Computed values

Compound  System  Theory  Remark  Result
a shorted capacitor of tetragonal (P4mm) PbTiO3 (001) between V(001) electrodes  17 cation planes thick, ending in TiO2, bcc V strained to fit the film, abrupt single-domain model  r²SCAN+rVV10  this method missed its lab check; the electrode is strained by up to 7.9%; sensitive to the k-mesh; carriers spilled into the film in r2SCAN+rVV10, so barriers and fields reflect a pinned band edge, not the interface; includes any change in the interface's bonding  Δφ_Bn on switching P from pointing toward the electrode to pointing away from it 0.28 eV; electron barrier change ΔΦ_n upon switching, scaled to the thick-film limit (polarization away from the electrode minus toward it) 0.29 eV; effective screening length of the electrodes 0.014 Å
gas-phase reaction AsH3 + H2O → AsH2(OH) + H2  -  ωB97M-V//PBE0-D3(BJ)  not checked against measurements  ΔH_rxn at 298 K 46.6 kJ mol⁻¹; Gibbs free energy change of the reaction at 298 K and 1 bar 52 kJ mol⁻¹; Gibbs free energy change of the reaction at 500 K and 1 bar 55 kJ mol⁻¹; Gibbs free energy change of the reaction at 700 K and 1 bar 57 kJ mol⁻¹